Calculations on gaseous ZnCl2(SMe2) (name: dichloro(dimethyl sulfide)zinc) with binary-encounter-Bethe (BEB) theory on G0W0 levels//ωB97X-D3(BJ) (remark: not checked against measurements) yield a total cross section for ionization by electron impact at 12 eV of 0.635 Å², a total cross section for ionization by electron impact at 15 eV of 2.93 Å², a total cross section for ionization by electron impact at 20 eV of 7.16 Å², a total cross section for ionization by electron impact at 30 eV of 13.3 Å², a total cross section for ionization by electron impact at 50 eV of 18.3 Å² and a total cross section for ionization by electron impact at 70 eV of 19.3 Å².

With harmonic transition-state theory on RPBE//rev-vdW-DF2, we obtain for SiH<sub>3</sub>OCH(CH<sub>2</sub>N(CH<sub>3</sub>)<sub>2</sub>)(CH<sub>3</sub>)* → SiH<sub>2</sub>OCH(CH<sub>2</sub>N(CH<sub>3</sub>)<sub>2</sub>)(CH<sub>3</sub>)* + H* on the Ni(111) surface (remark: the path may rise further; it probably has a faster way to split; only an estimate, as no saddle converged) a base-10 logarithm of the per-site reverse rate constant in s⁻¹ at 300 °C and unit coverages of -0.4 and a log10 of the reactive uptake coefficient per gas-surface collision at T = 300 °C of -11.6.

Calculations on 4-atom Nb cluster on the Cu(100) surface (most stable configuration found, no reaction with the surface) with RPBE (remark: the same calculation in r2SCAN+rVV10 missed its lab check) yield an island binding energy per atom with respect to well-separated adatoms (> 0 if bound) of 1.86 eV, a reaction energy for cluster(N) → cluster(N−1) + isolated adatom, all adsorbed of 2.83 eV, a ΔE per atom relative to bulk metal of 1.31 eV, an E<sub>b</sub> = (E<sub>slab</sub> + n E<sub>atom</sub> − E<sub>cluster</sub>/slab)/n of 5.08 eV and a splitting energy into 2-atom + 2-atom adsorbed clusters of 2.28 eV.

With HSE06 (partly with r2SCAN force constants) + T-matrix and Boltzmann transport, we obtain for B on Ga's site in ZnInGaO4 in R3m (ordered model, neutral, 1e20 defects/cm³) (remark: the same calculation in r2SCAN missed its lab check; the real, disordered material conducts heat much less well) a c-axis lattice thermal conductivity κ<sub>L</sub> at 300 K of 15.9 W/m·K.

With r2SCAN, we obtain for the In vacancy at the In core of the 90° Shockley partial in InP in F-43m (Burgers vector 1/6⟨112⟩, line along ⟨110⟩, glide plane (111), core structure: glide set, with the double-period reconstruction, one defect per 16.7 Å of line) (remark: this method missed its lab check in Si; includes the potential of a charged line, which depends on the cell; a neighbour fills the vacancy at the core or in the bulk) a binding energy to the dislocation in charge state +1 (positive = attractive) of 2.26 eV.

With DD-r2SCAN + one-dimensional multiphonon theory with HSE06 coupling, we obtain for the N interstitial (N<sub>i</sub>) in baddeleyite (ZrO<sub>2</sub>) (M<sub>tot</sub> = 0 μ_B at q = -1, M<sub>tot</sub> = 1 μ_B at q = -2) (remark: a lower electronic state was found; one charge is never the lowest (negative U); one vibration describes it poorly; the carrier changes its orbital on the way; the host also self-traps holes; other routes probably dominate; such values missed their lab check badly, and real capture can be far faster) a direct multiphonon-emission cross section for valence-band hole capture at 300 K, q = -2 of 6.7e-23 cm².

Calculations on an O atom (bonded to 1 In, 1 Ga and 1 Zn; to 1 In, 1 Ga and 2 Zn without the defect; 2.72 Å from the defect) at interstitial H (charge +1; as a hydroxyl; nearest metals Zn at 2.5 Å, In at 2.5 Å, Ga at 2.7 Å, In at 2.7 Å and In at 2.9 Å) in amorphous In-Ga-Zn oxide (In:Ga:Zn = 2:1:1) with r2SCAN (remark: such values missed their lab check; a learned potential made the glass; includes a lasting rearrangement of the glass) yield a ¹⁷O quadrupole coupling C_Q (eQV_zz/h) of 5.79 MHz and an electric field gradient asymmetry parameter of 0.21.

Calculations on the reaction NH3(g) → NH2* + H* (dissociative adsorption; NH2 goes to the Ga atom and H to the As atom) at two bonded surface atoms (bare Ga and bare As) on clean GaAs (110) facet (A = 1.35 nm² per surface cell) with r2SCAN+rVV10 yield a difference in zero-point energy between the transition state and the adsorbed state of -0.21 eV, a ZPE(TS) − ZPE(separated reactants) of -0.08 eV, a ZPE correction to the adsorption energy of the unreacted adsorbed state of 0.12 eV and a change in the product's energy relative to the separated reactants on including ZPE of -0.04 eV.

With HSE06, we obtain for interstitial Ge near the interface of HfO2/SiO2 on Si0.75Ge0.25(001) strained to Si (7.0 Å into the Si0.75Ge0.25 from interface 4, the lower (001) face of Si0.75Ge0.25 against SiO2, bonded to 2 Ge + 4 Si at charge +2, bonded to 3 Si at charge -2) (remark: one site in one model; one charge is only metastable; not converged with the cell's size; this method missed its lab check) a vertical charge transition level above the Si<sub>0.75</sub>Ge<sub>0.25</sub> VBM (charge -2 → -1) of 0.90 eV, an E(q = -1, geometry of q = -2) − E(q = -1, relaxed geometry) of 0.23 eV and an offset ΔQ of the potential energy minima in the configuration coordinate diagram, -1/-2 of 4.5 amu^½ Å.

With r2SCAN, we obtain for mode I cleavage on (100) in PtSi in Pnma (MnP structure, setting with c > a > b, interlayer spacing 0.81 Å at the cut, Si termination on both surfaces) (remark: not checked against measurements; in r2SCAN the structure is unstable, or nearly so, even before it's strained; another cut of this plane is weaker) an ideal cleavage strength (rigid separation) of 27.3 GPa and a separation δ at maximum traction of 0.55 Å.

With HSE06, we obtain for a C substitutional on B neighboring a C substitutional on N (CB–CN) in cubic BN (charge +1, spin 1/2, about Cs symmetry, nucleus: N with 1 C at 1.52 Å and 3 B at 1.58 to 1.60 Å, 2.43 Å from the atom with the most spin) an isotropic hyperfine parameter A<sub>iso</sub> of ¹⁴N of 2.52 MHz, a ¹⁴N dipolar HFCC A<sub>dip</sub> (A∥ = A<sub>iso</sub> + 2A_dip) of 1.98 MHz, a ¹⁴N NQCC of 2.89 MHz, an asymmetry parameter η of 0.02, a net spin within the atom's Voronoi cell of 0.030 electrons and an atomic s spin population ρ<sub>s</sub> (PAW sphere) of 0.001 electrons.

With HSE06+D3(BJ)//r2SCAN+rVV10, we obtain for Au6 cluster adsorbed on monolayer MoTe<sub>2</sub> (no reaction with the surface) (remark: the same calculation in r2SCAN+rVV10 missed its lab check; the flat form isn't level) an energy of the non-flat (heaped or upright) geometry referenced to the flat-lying geometry of 0.03 eV.